With transition-state theory on r²SCAN+rVV10, we obtain for the reaction O-H* + MoO2Cl2 → O-MoO2Cl* + HCl at a full inhibitor layer of trimethoxy(phenyl)silane (bound by SiPh(OMe)3 + H* → SiC8H11O2* + CH4O; 2.1 per nm²), less one molecule per cell, on amorphous SiO2 surface with an OH density of 4.1 nm⁻² (surface cell area 1.45 nm², p = 10 Pa) (remark: not checked against measurements; one patch of a glass that a learned potential made; the reference layer relaxed to a lower form; the slab has a lower form; with estimated vibrations) an Arrhenius activation energy of the reaction from the adsorbed state at 400 °C of 0.79 eV, a log10(ν / s⁻¹) of the reaction out of the adsorbed state at 400 °C of 13.2, a log10 of the surface reaction rate constant relative to the adsorbed state, k in s⁻¹, T = 400 °C of 7.3, a log10 of the rate constant of the reverse reaction in s⁻¹ at 400 °C of 10.9, an Arrhenius activation energy for desorption of the gaseous product at 400 °C of 0.38 eV and a lg(A/s⁻¹), desorption of the gaseous product, T = 400 °C of 15.5.